Simulation summary

compound & symmetry & system & theory & remark & result \\
\hline
monoclinic HfO2 & P21/c, No. 14 & interstitial Cu atom, charge state +1, free-carrier scattering neglected, defect concentration 1 × 10²⁰ cm⁻³, T = 300 K, RTA & r²SCAN + T-matrix and Boltzmann transport & this method missed its lab check on dopants that give free carriers; the defect's scattering is probably a little low; the host's anharmonic force constants fit less well than usual & frequency up to which the spectral thermal conductivity integrates to 50% of κ_lat 2.3 THz; Λph at 50% cumulative κph 37 nm \\
vacant O site near the boundary between non-crystalline La2O3 and non-crystalline SiO2 & - & 1.6 Å deep in the a-SiO2 layer measured from interface 1, bonded to 2 Si & TASK & one site in one model; a metastable level in HSE06; the defect moves or rebonds away from this site; a nearby site is lower; a lower state of another sort isn't counted; not converged with the cell's size; the same calculation in HSE06 missed its lab check & Fermi level above the amorphous La2O3 VBM at which charge states +2 and +1 have equal formation energy 4.47 eV \\
Ni thermal ALD on the Ni(111) surface with alternating Ni(dmap)2 and Al(CH3)3 pulses, Ni(dmap)2 first & - & doses: 10 Pa for 2 s then 100 Pa for 10 s, with 5 s purges, dmap: 1-dimethylamino-2-propoxide & a mean-field microkinetic model on r²SCAN+rVV10//rev-vdW-DF2 (worse than guessing on published processes) & this model missed its lab check; the model has no sink for the precursor's carbon, so any that stays limits growth; no growth of Ni, with solid C favoured; that may be false, as this functional puts deposition too far uphill & net growth per cycle (GPC) of Ni at 200 °C 0.00 atoms/nm² \\
free-standing Hf0.5Zr0.5O2 slab (parent phase: polar orthorhombic Pca21, orientation: (101), cation layers: 8) & - & polarization along the c axis, alternating Hf/Zr layers, coverage of 3 HCl per 37 Å² on each surface & one-shot HSE06 on r²SCAN+rVV10 orbitals and geometries & not checked against measurements & energy of the parent bulk crystal relative to the bulk monoclinic (P21/c) phase 66.1 meV per cation \\
Cu(iPr-amd) adsorbed on Al-terminated θ-CuAl2(001) precovered with 2.7 CH3CH(CH2)CH3 per nm² & - & 1.83 nm² cell, iPr-amd: N,N'-diisopropylacetamidinate & rev-vdW-DF2 & the surface itself rearranges; the layer rearranges into a lower form than its reference; the search may have missed a lower arrangement of the layer & q_ads (Bader) -1.24 e; work function shift upon adsorption -0.40 eV; maximum harmonic vibrational wavenumber of the adsorbate 3140 cm-1 \\
a bilayer of SnSSe (Se-Sn-S from the bottom) on SnS2 sliding from AbC AbC to AbC BcA stacking & - & sites lettered from the bottom, anions in capitals, strained to a common lattice & rev-vdW-DF2 & not checked against measurements; sensitive to the choice of valence shells & interlayer binding energy in AbC AbC stacking 17.70 meV Å⁻²; sliding energy barrier from AbC AbC stacking 28.13 meV per unit cell; areal energy barrier to sliding, leaving the AbC AbC stacking configuration 2.353 meV Å⁻²; energy barrier for sliding out of AbC BcA stacking 8.14 meV per unit cell; maximum interlayer shear stress for sliding out of AbC AbC stacking 463 MPa \\
amorphous gallium zinc oxide with an atomic Ga:Zn ratio of 1:5 & - & O atom (neighbours Ga at 1.83 Å (which has 4 O), Zn at 1.94 Å (4 O), Zn at 1.98 Å (5 O)), quenched, defect-free, sample ID 5, 1 eV broadening applied, energy calibrant: measured ZnO peak & r²SCAN with half a core hole & not checked against measurements; a learned potential made the glass & O K-edge XAS peak cross-section (1st of 4 peaks) 1.25 Mb; O K-edge XAS peak cross-section (peak 2 of 4) 0.53 Mb; σ_abs at the 3rd of 4 O K-edge peaks 0.55 Mb; σ_abs at the 4th of 4 O K-edge maxima 0.44 Mb \\
GaN(0001), with OH on three in four of the top Ga atoms and H2O on the rest, after replacing 5.7 OH per nm² by Br & - & removal of one surface atom as GaBr3(g), 1.05 nm² cell & HSE06//r²SCAN+rVV10 & not checked against measurements; a rebuilt layer, which a real surface needn't reach; an upper bound; the polar slab has an unscreened field; the starting surface has a lower form & lowest-energy removal cost among the sites examined, any ligands taken off the surface 5.12 eV \\
short-circuited VN(111)/GaN(0001)/VN(111) capacitor with a wurtzite film and V-terminated electrodes & - & 8 cation planes thick, rock-salt VN strained to fit the film, single domain, planes counted from the interface that the polarization points away from & r²SCAN+rVV10 & not checked against measurements; an interface reacted & out-of-plane polar cation–anion displacement δz in cation plane 7 0.68 Å; out-of-plane polar cation–anion displacement δz in cation plane 8 0.14 Å \\
the product complex of the gas-phase ligand exchange RuHF4 + AlH3 → RuH2F3 + AlH2F & - & quartet & ωB97X-V & - & separation of the aluminum and fluorine atoms between which the reaction forms a bond 1.83 Å; Mayer bond order for the aluminum–fluorine bond established in the course of the reaction 0.57 \\
free-standing (101) slab of tetragonal (P42/nmc) Hf0.5Zr0.5O2 with 6 cation layers & - & hkl referred to a 3.6×3.6×5.2 Å cell, Hf/Zr alternating planes, clean surfaces, 2 Ga substituting Hf and 1 O vacancy per 45 Å², dopants in cation layer 2 & PBEsol on r²SCAN+rVV10 geometries & the same calculation in r2SCAN+rVV10 missed its lab check; the doped film is only metastable; the doped film is only metastable with the dopants in the middle & Ga segregation energy relative to the film center, negative when favorable -0.291 eV per Ga \\
amorphous In-Zn oxide (In:Zn = 2:1) & - & hydroxyl's O at an O vacancy holding two H (charge +2) & DFT (r2SCAN) & such values missed their lab check; a learned potential made the glass; some sites include a lasting rearrangement of the glass & ¹⁷O NMR quadrupolar coupling magnitude abs(C_Q), averaged over 8 sites 5.40 MHz; ¹⁷O NMR quadrupolar coupling magnitude abs(C_Q), lowest of 8 sites 3.18 MHz; highest absolute value of C_Q(¹⁷O) across 8 sites 6.31 MHz; 1σ width of the distribution of oxygen-17 quadrupolar coupling (C_Q) magnitudes over 8 sites 1.14 MHz \\